First-principles data

Task: estimate the r2SCAN+rVV10 result for the etch step (*O)3Si(CH3) + HF(g) + H2O(g) → (*O)2SiF(CH3) + *OH + H2O(g) (HF breaking the Si-O back bond, with H2O as the proton's relay) on amorphous SiO2 slab with 4.1 Si-bound CH3 groups per nm² of surface (surface Si with pre-reaction bonds to O of 1.62, 1.64 and 1.67 Å and to C of 1.85 Å, of which the 1.62 Å one breaks, lateral cell area 1.45 nm²) (remark: not checked against measurements; a better way to the gas may need less; may include the release of crowding strain; one patch of a glass that a learned potential made; one site of one small amorphous model).
Answer: desorption energy of the gaseous product 0.58 eV